First-principles data

We ran RPBE//rev-vdW-DF2 on the reaction Al(acac)(CH3)2* → Al(acac)(CH3)* + CH3* on Mo(321) (acac: acetylacetonate) (remark: a stray imaginary mode, so a lower structure may lie near; the barrier may be far too high, as the path may not begin at the reactant's lowest pose; no saddle was found on the path) and found that its maximum energy along the proposed reaction path, relative to the adsorbed reactant is 1.23 eV and its E_max(proposed path) − E(gas-phase reactant) is -0.23 eV.

We ran RPBE//rev-vdW-DF2 on the decomposition of surface-bound H2 to 2 surface-bound hydrogen atoms on Ru(10-15) already carrying 11.8 O per nm² (1.35 nm² surface supercell) (remark: the search may have missed a lower arrangement of the layer; no saddle, and the path may rise further; the reactant is unbound in this method, so this means little) and found that its maximum energy along the proposed reaction path, relative to the adsorbed reactant is 0.12 eV.